Simulation summary

HSE06 gives an interstitial Fe atom in rhombohedral Bi2Te3 a shortest Fe–Te separation, defect charge +2 of 2.85 angstrom and a shortest Fe–Te separation, defect charge +1 of 2.84 angstrom.